Calculated properties

ZrVN2 (P3m1), on the lattice of NbVN2 / PW91 / density of states within about 0.2 eV of the Fermi level 0.762 states/eV per atom / mean Fermi velocity 2.555 10⁵ m/s